Computed values

An ordered monolayer of the thiol C2H6S (R-SH → RS* + H*, R = ethyl, H* on a surface anion) on clean alpha-Al₂O₃ (0001) was studied in BEEF-vdW on rev-vdW-DF2 geometries (remark: this kind of calculation missed its lab check), where its packing density with the lowest energy per molecule (out of 2.56, 3.41 and 5.11) equals 2.56 molecules/nm². Within BEEF-vdW on rev-vdW-DF2 geometries, an ordered monolayer of the alcohol C12H26O (R-OH → RO* + ½ H2, R = dodecyl) on unmodified molybdenum (110) (remark: this kind of calculation missed its lab check) is found to have a packing density with the lowest energy per molecule (out of 3.58, 4.09 and 4.77) of 3.58 molecules/nm². Within optB88-vdW on rev-vdW-DF2 geometries, an ordered monolayer of the phosphonic acid C12H11O3P (R-PO(OH)2 → RPO3H* + H*, R = biphenyl-4-yl, H* on a surface anion) on clean anatase TiO₂(101) surface (remark: this kind of calculation missed its lab check; at one density or more, not every molecule is bonded to the surface; at one density or more, protons moved, so the layer isn't quite the equation's product) is found to have a packing density with the lowest energy per molecule (out of 2.58, 3.45 and 5.17) of 3.45 molecules/nm². Within BEEF-vdW on rev-vdW-DF2 geometries, an ordered monolayer of the silanetriol C6H8O3Si (O-H* + R-Si(OH)3 → O-Si(OH)2R* + H2O, R = phenyl) on α-cristobalite SiO₂(101) (4.9 single silanols/nm²) (remark: this kind of calculation missed its lab check; the silanes aren't cross-linked; at one density or more, includes a rearrangement of the surface) is found to have a packing density with the lowest energy per molecule (out of 2.45 and 4.9) of 2.45 molecules/nm². An ordered monolayer of the thiol C11H22S (R-SH → RS* + H*, R = undec-10-enyl, H* on a surface anion) on unmodified WO₃(001) in the monoclinic phase was studied in rev-vdW-DF2 (remark: this kind of calculation missed its lab check; at one density or more, protons moved, so the layer isn't quite the equation's product), where its packing density with the lowest energy per molecule (out of 1.84 and 3.69) equals 3.69 molecules/nm². An ordered monolayer of the thiol C6H6S (R-SH → RS* + H*, R = phenyl, H* on a surface anion) on bare monoclinic HfO2(001) was studied in BEEF-vdW on rev-vdW-DF2 geometries (remark: this kind of calculation missed its lab check; at one density or more, includes a rearrangement of the surface), where its packing density with the lowest energy per molecule (out of 2.53 and 3.79) equals 2.53 molecules/nm². An ordered monolayer of the thiol C18H38S (R-SH → RS* + H*, R = octadecyl, H* on a surface anion) on bare rutile SnO2(110) was studied in BEEF-vdW on rev-vdW-DF2 geometries (remark: this kind of calculation missed its lab check; sensitive to the slab's thickness; at one density or more, the slab's gap closes, so charge may pass between its sides), where its packing density with the lowest energy per molecule (out of 2.33, 3.11 and 4.66) equals 2.33 molecules/nm². An ordered monolayer of the thiol C12H26S (R-SH → RS* + ½ H2, R = dodecyl) on unmodified rhodium (111) was studied in rev-vdW-DF2 (remark: this kind of calculation missed its lab check), where its packing density with the lowest energy per molecule (out of 4.02, 4.6 and 5.36) equals 4.02 molecules/nm².